Simulation summary

Al4TeSeS2 (R3m) / PBEsol+D3(BJ) (remark: doubtful: it includes the strain energy of another functional's geometry) / formation energy per atom: -0.63 eV per atom
AlCoIrTi (F4̄3m) / r2SCAN meta-GGA / formation energy per atom: -0.91 eV per atom
ordered Mo₀.₁₂₅W₀.₈₇₅ (P4/mmm) / HSE06 hybrid DFT (remark: doubtful: it includes the strain energy of another functional's geometry) / formation energy per atom: 0.00 eV per atom
stannite silver zinc tin sulfide / HSE06 hybrid DFT / formation energy per atom: -0.49 eV per atom
La4CSeS2 (P2/m) / MS-PBEl / formation energy per atom: -1.63 eV per atom
ordered K₀.₅Na₀.₅AlSi (P4mm) / DFT (PBEsol) / formation energy per atom: -0.09 eV per atom
Zr₄Si₂CN (P3̄m1) / DFT-LDA (remark: doubtful: it includes the strain energy of another functional's geometry) / formation energy per atom: -1.20 eV per atom
Al₄Rh (R3̄m) / SevenNet-l3i5 (machine-learned potential) / formation energy per atom: -0.31 eV per atom
Ga3AlP2Sb2 (P3m1) / SevenNet-0 (machine-learned potential) / formation energy per atom: -0.28 eV per atom
RuLaSi₃ (I4mm) / RPA@r2SCAN / formation energy per atom: -0.64 eV per atom
Sc₃MgN (Pm3̄m) / DFT-LDA / formation energy per atom: -0.98 eV per atom
GaTlCl₆ (R3̄) / DFT (PBEsol) / formation energy per atom: -0.86 eV per atom
Ga₃Co₂ (P3̄m1) / HSE06 hybrid DFT / formation energy per atom: 0.00 eV per atom
ordered GeS₀.₁₂₅Se₀.₇₅Te₀.₁₂₅ (Cmmm) / PET-OMAD-S (machine-learned potential) / formation energy per atom: -0.22 eV per atom
B2 cobalt monosilicide / DFT (PBEsol) / formation energy per atom: -0.53 eV per atom; vs expt.: CoSi (FeSi type, P213): formation enthalpy = -24 kcal/mol
Al₃TlP₄ (P3m1) / HSE06 hybrid DFT / formation energy per atom: -0.47 eV per atom